First-principles data

Ti2V2Al3 (space group Cmmm, orthorhombic) by r2SCAN => partial DOS of Ti 3d states at EF per eV and Ti atom 1.25, partial DOS of V 3d states at EF per eV and V atom 1.06, partial DOS of Al 3p states at EF per eV and Al atom 0.19
CeB4O6(OH)2Cl (space group Cc) by r²SCAN+U => magnetic moment at the Ce site 0.96 Bohr magnetons
Rb2HfBr4F2 (space group C2/m, monoclinic) by r²SCAN+rVV10 => V/N 27.9 Å³ per atom
NbVO4 (space group I41/a) by r²SCAN+U => magnetic moment at the V site 1.57 Bohr magnetons